With HISS, we obtain for cubic Laves phase ZrCo2 (+1.6% uniaxial strain along [001], other dimensions held) a theoretical energy band gap of 0.00 eV. Calculations on BaSbBi (Cmmm) (at 4.5 GPa) with PBEsol+D3(BJ) (remark: doubtful) yield a DOS near E_F (about ±0.2 eV) of 0.351 states/eV per atom. Calculations on PbBi2SnO6 (R3) with GGA-PBEsol yield a lowest q = 0 optical phonon frequency ν_opt (minus sign if imaginary) of 74.97 1/cm, an orientationally averaged electronic relative permittivity ε_r,∞ of 6.808, an isotropically averaged refractive index n(λ → ∞) of 2.609 and a birefringence Δn (n_e − n_o) of -0.108. Calculations on CuSn4 (Ccce) with HSE yield a lowest q = 0 optical phonon frequency ν_opt (minus sign if imaginary) of 34.30 1/cm.